Relaxed structures from a DFT study of Rh(CH2CHCH2) adsorbed on Si-terminated MnP-type RhSi(011) (axes b < a < c) precovered with 15.2 Si per nm²

They can include metastable forms and reference structures, such as a clean host or a free molecule. Learned potentials proposed many of the starting structures, and made any amorphous part.

A slab (C3H5Rh49Si72), relaxed in rev-vdW-DF2 with the first 48 atoms held:
129
Lattice="13.2151 0 0 -5.5688 11.9845 0 0 0 25" pbc="T T F"
Si 12.645 1.027 6
Si 5.431 1.414 6
Si 7.949 4.023 6
Si 0.735 4.41 6
Si 3.253 7.019 6
Si 9.255 7.406 6
Si -1.443 10.016 6
Si 4.559 10.403 6
Rh 10.353 0.718 6.726
Rh 1.421 2.201 6.726
Rh 5.657 3.714 6.726
Rh 9.94 5.197 6.726
Rh 0.961 6.71 6.726
Rh 5.244 8.194 6.726
Rh -3.735 9.707 6.726
Rh 0.548 11.19 6.726
Rh 3.475 0.243 6.992
Rh 7.711 1.756 6.992
Rh -1.221 3.239 6.992
Rh 3.015 4.752 6.992
Rh 7.298 6.235 6.992
Rh -1.681 7.748 6.992
Rh 2.602 9.231 6.992
Rh 6.838 10.744 6.992
Si 3.701 2.543 7.718
Si 9.702 2.93 7.718
Si -0.995 5.539 7.718
Si 5.006 5.926 7.718
Si 7.524 8.535 7.718
Si 0.31 8.922 7.718
Si 2.828 11.531 7.718
Si -4.386 11.918 7.718
Si 0.161 2.173 8.795
Si 6.162 2.559 8.795
Si 8.68 5.169 8.795
Si 1.466 5.556 8.795
Si 3.984 8.165 8.795
Si -3.23 8.552 8.795
Si -0.712 11.161 8.795
Si 5.289 11.548 8.795
Rh 6.848 0.35 9.521
Rh 11.084 1.863 9.521
Rh 2.152 3.346 9.521
Rh 6.388 4.859 9.521
Rh -2.544 6.343 9.521
Rh 1.692 7.856 9.521
Rh 5.975 9.339 9.521
Rh -3.004 10.852 9.521
Rh 4.218 1.399 9.822
Rh 8.435 2.924 9.81
Rh -0.478 4.395 9.775
Rh 3.759 5.927 9.781
Rh 8.064 7.402 9.789
Rh -0.948 8.911 9.806
Rh 3.359 10.403 9.764
Rh 7.582 11.916 9.786
Si 5.793 7.066 10.44
Si 9.083 0.736 10.477
Si 1.945 1.058 10.527
Si 4.433 3.705 10.493
Si 10.452 4.078 10.48
Si -0.289 6.696 10.543
Si 8.249 9.718 10.468
Si 1.06 10.078 10.473
Si 5.606 0.384 11.614
Si 11.633 0.742 11.573
Si 0.914 3.356 11.566
Si 9.438 6.348 11.611
Si 2.194 6.743 11.58
Si 4.776 9.339 11.578
Si -2.46 9.764 11.649
Si 6.888 3.741 11.665
Rh 2.486 9.072 12.246
Rh -1.367 3.092 12.326
Rh 2.893 4.54 12.267
Rh 7.091 6.044 12.337
Rh 6.767 10.506 12.307
Rh -1.762 7.524 12.425
Rh 4.096 11.514 12.439
Rh 3.28 0.072 12.54
Rh 7.611 1.553 12.526
Rh 9.169 4.048 12.532
Rh 4.465 7.06 12.451
Rh 8.788 8.508 12.457
Rh -0.202 10.028 12.541
Rh 0.629 1.094 12.581
Rh 4.914 2.558 12.604
Rh 0.289 5.566 12.622
Si 1.799 11.213 13.221
Si 9.996 1.789 13.281
Si 2.613 2.356 13.338
Si -2.107 5.322 13.256
Si 6.503 8.243 13.291
Si -4.269 10.81 13.326
Si 5.08 4.918 13.36
Si 0.663 7.855 13.406
Si 3.315 7.877 14.268
Si -0.823 1.892 14.443
Si 1.817 4.601 14.428
Si 6.217 1.381 14.514
Si -0.773 11.384 14.511
Si -0.532 4.188 14.716
Si 7.002 6.131 14.764
Si -2.208 7.604 14.825
Si 6.634 10.402 14.752
Si 8.348 2.494 14.947
Si 8.908 4.774 14.869
Si 8.969 8.653 14.95
Si 4.56 11.395 14.875
Si 2.638 0.309 14.96
Si 2.657 10.052 15.062
Si 4.668 2.947 15.184
Si -0.453 9.129 15.206
Si 10.409 1.52 15.84
Si 2.413 2.537 15.831
Rh 1.568 8.03 15.77
Si 5.22 5.07 15.901
Si -2.248 5.45 15.866
Si 6.787 8.227 15.872
Si -4.494 10.774 15.913
Si 2.983 5.93 15.971
H 1.396 5.304 17.827
C 2.308 5.92 17.776
H -0.148 7.255 17.896
C 2 7.385 17.962
C 0.724 7.914 17.951
H 2.833 8.024 18.272
H 0.545 8.939 18.275
H 3.038 5.543 18.506

A slab (C3H5Rh49Si72), relaxed in rev-vdW-DF2 with the first 48 atoms held:
129
Lattice="13.2151 0 0 -5.5688 11.9845 0 0 0 25" pbc="T T F"
Si 12.645 1.027 6
Si 5.431 1.414 6
Si 7.949 4.023 6
Si 0.735 4.41 6
Si 3.253 7.019 6
Si 9.255 7.406 6
Si -1.443 10.016 6
Si 4.559 10.403 6
Rh 10.353 0.718 6.726
Rh 1.421 2.201 6.726
Rh 5.657 3.714 6.726
Rh 9.94 5.197 6.726
Rh 0.961 6.71 6.726
Rh 5.244 8.194 6.726
Rh -3.735 9.707 6.726
Rh 0.548 11.19 6.726
Rh 3.475 0.243 6.992
Rh 7.711 1.756 6.992
Rh -1.221 3.239 6.992
Rh 3.015 4.752 6.992
Rh 7.298 6.235 6.992
Rh -1.681 7.748 6.992
Rh 2.602 9.231 6.992
Rh 6.838 10.744 6.992
Si 3.701 2.543 7.718
Si 9.702 2.93 7.718
Si -0.995 5.539 7.718
Si 5.006 5.926 7.718
Si 7.524 8.535 7.718
Si 0.31 8.922 7.718
Si 2.828 11.531 7.718
Si -4.386 11.918 7.718
Si 0.161 2.173 8.795
Si 6.162 2.559 8.795
Si 8.68 5.169 8.795
Si 1.466 5.556 8.795
Si 3.984 8.165 8.795
Si -3.23 8.552 8.795
Si -0.712 11.161 8.795
Si 5.289 11.548 8.795
Rh 6.848 0.35 9.521
Rh 11.084 1.863 9.521
Rh 2.152 3.346 9.521
Rh 6.388 4.859 9.521
Rh -2.544 6.343 9.521
Rh 1.692 7.856 9.521
Rh 5.975 9.339 9.521
Rh -3.004 10.852 9.521
Rh 4.228 1.406 9.829
Rh 8.447 2.919 9.824
Rh -0.472 4.397 9.778
Rh 3.759 5.917 9.78
Rh 8.052 7.402 9.793
Rh -0.949 8.908 9.793
Rh 3.362 10.408 9.791
Rh 7.583 11.921 9.787
Si 1.052 10.091 10.447
Si 9.095 0.727 10.509
Si 1.943 1.075 10.507
Si 4.427 3.714 10.494
Si 10.462 4.077 10.482
Si -0.285 6.694 10.519
Si 5.758 7.071 10.487
Si 8.242 9.722 10.455
Si 5.647 0.392 11.629
Si 11.644 0.749 11.579
Si 0.959 3.384 11.578
Si 6.943 3.734 11.627
Si 9.44 6.345 11.597
Si 2.223 6.743 11.553
Si 4.768 9.359 11.607
Si -2.469 9.768 11.621
Rh 2.447 9.055 12.224
Rh -1.342 3.095 12.324
Rh 2.953 4.593 12.341
Rh 7.11 6.059 12.335
Rh 6.778 10.518 12.309
Rh -1.763 7.522 12.379
Rh 8.795 8.508 12.439
Rh 3.307 0.089 12.497
Rh 7.616 1.551 12.521
Rh -0.217 10.009 12.511
Rh 4.084 11.529 12.527
Rh 0.668 1.108 12.587
Rh 4.955 2.569 12.563
Rh 9.203 4.072 12.555
Rh 0.305 5.573 12.595
Rh 4.485 7.119 12.585
Si 10.031 1.82 13.286
Si 2.675 2.358 13.312
Si 5.254 4.866 13.308
Si -2.064 5.342 13.259
Si 0.603 7.849 13.313
Si 6.525 8.261 13.319
Si -4.255 10.815 13.305
Si 1.757 11.235 13.326
Si 3.017 8.105 14.298
Si -0.732 1.955 14.435
Si -0.988 11.23 14.445
Si 1.827 4.463 14.519
Si 6.599 1.423 14.742
Si -0.491 4.24 14.747
Si 7.116 6.141 14.761
Si -2.048 7.635 14.829
Si 6.73 10.372 14.765
Si 2.576 0.365 14.922
Si 9.082 4.902 14.899
Si 3.552 5.952 14.855
Si 9.112 8.669 14.904
Si 4.773 11.532 14.883
Si 8.57 2.66 15.014
Si 4.863 2.904 15.072
Si -0.212 9.048 15.19
Si 2.979 10.206 15.25
Rh 0.96 11.275 15.776
Si 10.574 1.612 15.896
Si 2.645 2.564 15.873
Si -2.115 5.533 15.942
Si 6.955 8.23 15.903
Si -4.431 10.767 15.914
Si 5.408 5.011 15.978
H 4.726 0.775 17.511
C -0.206 11.875 17.588
C 6.751 0.054 17.8
H 7.187 1.057 17.827
C 2.037 10.906 17.79
H -0.705 10.955 17.9
H 3.11 11.062 17.926
H 1.654 9.936 18.112

A slab (C3H5Rh49Si72), relaxed in rev-vdW-DF2 with the first 48 atoms held:
129
Lattice="13.2151 0 0 -5.5688 11.9845 0 0 0 25" pbc="T T F"
Si 12.645 1.027 6
Si 5.431 1.414 6
Si 7.949 4.023 6
Si 0.735 4.41 6
Si 3.253 7.019 6
Si 9.255 7.406 6
Si -1.443 10.016 6
Si 4.559 10.403 6
Rh 10.353 0.718 6.726
Rh 1.421 2.201 6.726
Rh 5.657 3.714 6.726
Rh 9.94 5.197 6.726
Rh 0.961 6.71 6.726
Rh 5.244 8.194 6.726
Rh -3.735 9.707 6.726
Rh 0.548 11.19 6.726
Rh 3.475 0.243 6.992
Rh 7.711 1.756 6.992
Rh -1.221 3.239 6.992
Rh 3.015 4.752 6.992
Rh 7.298 6.235 6.992
Rh -1.681 7.748 6.992
Rh 2.602 9.231 6.992
Rh 6.838 10.744 6.992
Si 3.701 2.543 7.718
Si 9.702 2.93 7.718
Si -0.995 5.539 7.718
Si 5.006 5.926 7.718
Si 7.524 8.535 7.718
Si 0.31 8.922 7.718
Si 2.828 11.531 7.718
Si -4.386 11.918 7.718
Si 0.161 2.173 8.795
Si 6.162 2.559 8.795
Si 8.68 5.169 8.795
Si 1.466 5.556 8.795
Si 3.984 8.165 8.795
Si -3.23 8.552 8.795
Si -0.712 11.161 8.795
Si 5.289 11.548 8.795
Rh 6.848 0.35 9.521
Rh 11.084 1.863 9.521
Rh 2.152 3.346 9.521
Rh 6.388 4.859 9.521
Rh -2.544 6.343 9.521
Rh 1.692 7.856 9.521
Rh 5.975 9.339 9.521
Rh -3.004 10.852 9.521
Rh 4.229 1.406 9.828
Rh 8.447 2.917 9.827
Rh -0.471 4.397 9.778
Rh 3.759 5.918 9.779
Rh 8.052 7.403 9.792
Rh -0.949 8.908 9.793
Rh 3.361 10.408 9.791
Rh 7.583 11.922 9.789
Si 1.051 10.092 10.447
Si 9.094 0.725 10.516
Si 1.944 1.075 10.506
Si 4.426 3.715 10.49
Si 10.462 4.077 10.481
Si -0.285 6.695 10.518
Si 5.758 7.073 10.485
Si 8.242 9.722 10.455
Si 5.651 0.393 11.63
Si 11.641 0.748 11.58
Si 0.96 3.383 11.578
Si 6.944 3.732 11.627
Si 9.441 6.345 11.597
Si 2.224 6.74 11.551
Si 4.766 9.362 11.605
Si -2.468 9.768 11.621
Rh 2.446 9.051 12.221
Rh -1.342 3.092 12.322
Rh 2.952 4.593 12.339
Rh 7.11 6.058 12.333
Rh 6.776 10.518 12.31
Rh -1.764 7.522 12.377
Rh 8.794 8.508 12.438
Rh 3.308 0.089 12.498
Rh 7.617 1.555 12.533
Rh -0.215 10.008 12.513
Rh 4.082 11.53 12.541
Rh 0.669 1.108 12.585
Rh 4.954 2.568 12.552
Rh 9.205 4.075 12.555
Rh 0.305 5.572 12.593
Rh 4.486 7.119 12.582
Si 10.031 1.824 13.292
Si 2.676 2.358 13.309
Si 5.254 4.865 13.306
Si -2.062 5.342 13.259
Si 0.609 7.845 13.309
Si 6.524 8.261 13.318
Si -4.256 10.814 13.305
Si 1.749 11.238 13.329
Si 3.036 8.115 14.298
Si -0.723 1.962 14.432
Si -1 11.224 14.445
Si 1.837 4.461 14.524
Si -0.481 4.246 14.746
Si 6.631 1.416 14.778
Si 7.122 6.142 14.758
Si -2.046 7.635 14.828
Si 6.729 10.37 14.766
Si 2.568 0.368 14.922
Si 9.091 4.907 14.901
Si 3.558 5.957 14.856
Si 9.111 8.664 14.904
Si 4.782 11.546 14.894
Si 8.59 2.665 15.037
Si 4.882 2.898 15.052
Si -0.209 9.049 15.17
Si 2.989 10.22 15.247
Rh 0.947 11.252 15.777
Si 10.597 1.623 15.906
Si 2.667 2.564 15.872
Si -2.107 5.536 15.945
Si 6.951 8.23 15.904
Si -4.43 10.761 15.913
Si 5.416 5.006 15.97
H 4.429 0.111 17.631
C 5.517 0.177 17.569
H 5.934 1.184 17.633
H 8.247 0.037 17.788
C 2.137 11.072 17.767
C 0.732 11.05 17.952
H 2.718 10.192 18.05
H 0.245 10.116 18.24

A slab (C3H5Rh49Si72), relaxed in rev-vdW-DF2 with the first 48 atoms held:
129
Lattice="13.2151 0 0 -5.5688 11.9845 0 0 0 25" pbc="T T F"
Si 12.645 1.027 6
Si 5.431 1.414 6
Si 7.949 4.023 6
Si 0.735 4.41 6
Si 3.253 7.019 6
Si 9.255 7.406 6
Si -1.443 10.016 6
Si 4.559 10.403 6
Rh 10.353 0.718 6.726
Rh 1.421 2.201 6.726
Rh 5.657 3.714 6.726
Rh 9.94 5.197 6.726
Rh 0.961 6.71 6.726
Rh 5.244 8.194 6.726
Rh -3.735 9.707 6.726
Rh 0.548 11.19 6.726
Rh 3.475 0.243 6.992
Rh 7.711 1.756 6.992
Rh -1.221 3.239 6.992
Rh 3.015 4.752 6.992
Rh 7.298 6.235 6.992
Rh -1.681 7.748 6.992
Rh 2.602 9.231 6.992
Rh 6.838 10.744 6.992
Si 3.701 2.543 7.718
Si 9.702 2.93 7.718
Si -0.995 5.539 7.718
Si 5.006 5.926 7.718
Si 7.524 8.535 7.718
Si 0.31 8.922 7.718
Si 2.828 11.531 7.718
Si -4.386 11.918 7.718
Si 0.161 2.173 8.795
Si 6.162 2.559 8.795
Si 8.68 5.169 8.795
Si 1.466 5.556 8.795
Si 3.984 8.165 8.795
Si -3.23 8.552 8.795
Si -0.712 11.161 8.795
Si 5.289 11.548 8.795
Rh 6.848 0.35 9.521
Rh 11.084 1.863 9.521
Rh 2.152 3.346 9.521
Rh 6.388 4.859 9.521
Rh -2.544 6.343 9.521
Rh 1.692 7.856 9.521
Rh 5.975 9.339 9.521
Rh -3.004 10.852 9.521
Rh 4.224 1.408 9.83
Rh 8.439 2.911 9.809
Rh -0.476 4.396 9.767
Rh 3.75 5.908 9.757
Rh 8.04 7.398 9.795
Rh -0.945 8.915 9.798
Rh 3.373 10.412 9.774
Rh 7.584 11.918 9.795
Si 1.071 10.094 10.403
Si 9.096 0.721 10.518
Si 1.953 1.063 10.533
Si 4.431 3.711 10.497
Si 10.457 4.076 10.463
Si -0.268 6.684 10.531
Si 5.733 7.067 10.518
Si 8.24 9.717 10.47
Si 5.64 0.416 11.614
Si 11.642 0.741 11.578
Si 0.949 3.386 11.581
Si 6.923 3.729 11.627
Si 9.421 6.348 11.593
Si 2.233 6.728 11.556
Si 4.793 9.353 11.616
Si -2.471 9.78 11.646
Rh 2.455 9.053 12.148
Rh -1.359 3.088 12.29
Rh 2.955 4.575 12.319
Rh 7.095 6.059 12.348
Rh 6.793 10.524 12.349
Rh -1.746 7.536 12.369
Rh 8.799 8.51 12.448
Rh -0.205 10.071 12.45
Rh 3.305 0.08 12.549
Rh 9.179 4.055 12.51
Rh 4.113 11.527 12.533
Rh 0.654 1.115 12.582
Rh 7.644 1.563 12.554
Rh 4.945 2.559 12.613
Rh 4.477 7.133 12.636
Rh 0.305 5.551 12.665
Si -2.109 5.337 13.232
Si 0.555 7.913 13.228
Si 1.804 11.196 13.204
Si 10.031 1.829 13.307
Si 2.65 2.342 13.337
Si 5.232 4.875 13.331
Si 6.54 8.27 13.34
Si -4.231 10.838 13.341
Si 2.905 8.255 14.339
Si -0.741 1.982 14.434
Si 6.243 1.312 14.539
Si 1.819 4.551 14.506
Si -0.601 11.155 14.598
Si -0.528 4.277 14.728
Si 3.565 6.072 14.837
Si 7.079 6.127 14.783
Si -2.045 7.63 14.795
Si 6.757 10.39 14.815
Si 8.944 4.749 14.853
Si 9.113 8.671 14.914
Si 4.786 11.551 14.927
Si 2.816 0.275 14.963
Si 8.366 2.474 14.969
Si 4.752 2.958 15.165
Si 2.826 10.41 15.2
Rh 1.157 6.93 15.293
Si -0.287 8.925 15.704
Si -2.257 5.488 15.846
Si 10.518 1.67 15.865
Si 2.521 2.551 15.858
Si 6.966 8.227 15.92
Si -4.357 10.783 15.918
Si 5.342 5.065 16.006
C 0.979 6.304 17.528
C 1.157 7.678 17.495
H 2.172 8.078 17.593
C 0.035 8.685 17.584
H 1.827 5.64 17.706
H -0.015 5.878 17.688
H -0.857 8.28 18.086
H 0.344 9.611 18.088
